Computed values

Task: estimate the r2SCAN+rVV10 result for Fm3̄m Ag (100) deposited on Fm3̄m PbS (100).
Answer: closest atomic contact across the interface 2.69 Å and interface dipole Δ 0.528 eV

Task: estimate the r2SCAN+rVV10 result for Cmcm HfGe₂ (001) deposited on Pnna BiNbO₄ (010).
Answer: closest atomic contact across the interface 1.88 Å and interface dipole Δ 0.803 eV